| crystal | space group | theory | ΔHf [eV atom⁻¹] |
|---|---|---|---|
| PdNi2AgCu2 | Cmmm | rMS-RPBEl | 0.36 |